Simulation summary

| formula | symmetry | case | theory | remark | e²qQ/h of ²⁷Al [MHz] | local spin population from Voronoi analysis [electrons] |
|---|---|---|---|---|---|---|
| α-Al2O3 | R-3c, No. 167 | vacancy–Si complex (VO–SiAl), charge 0, spin 1/2, about C1 symmetry, nucleus: Al with 5 O at 1.85 to 2.00 Å, 3.48 Å from the atom with the most spin | DD-PBE0 on HSE06 geometries | this charge is never the stable one | -3.14 | 0.166 |
| wurtzite AlN | - | O incorporated on the N sublattice (ON), charge 0, spin 1/2, about Cs symmetry, nucleus: Al with 4 N at 1.89 to 1.92 Å, 2.95 Å from the atom with the most spin | r2SCAN on HSE06 geometries | this charge is never the stable one | -2.44 | 0.054 |